Computed values

When the $\mathrm{C_{Si}}$–$\mathrm{C_{N}}$ complex in β-silicon nitride (charge +1, C1 symmetry) is calculated with HSE06 at r2SCAN's lattice (remark: the structure may be metastable in r2SCAN), the mean distance from C to 3 N neighbours (for the defect's C nearest to N, 84-site cell, one k-point) is 1.522 Å and the carbon–carbon bond distance in the defect centre (cell of 84 sites, Brillouin zone sampled at one point) is 1.694 angstrom.